Calculated properties

crystal  space group  case  method  remark  result
monoclinic HfO2  P21/c  Ti on Hf's site next to interstitial Li, net spin 1 μB at charge 0 and 2 μB at charge -1  DD-r2SCAN + one-dimensional multiphonon theory with HSE06 coupling  from an extrapolated curve; near or past the s-wave limit, so it only shows fast capture; such values missed their lab check badly, and real capture can be far faster  direct non-radiative multiphonon capture cross-section for electrons at 300 K, defect initially in charge state 0 1.7e-14 cm²
Si-I  -  cobalt–zinc defect pair (Coᵢ–Zn(Si)), net spin 1 μB at charge 0 and 2 μB at charge -1  HISS + one-dimensional multiphonon theory with HSE06 coupling  the spin is unsure; from an extrapolated curve; other routes probably dominate; such values missed their lab check badly, and real capture can be far faster  direct non-radiative multiphonon capture cross-section for holes at 300 K, defect initially in charge state -1 7e-17 cm²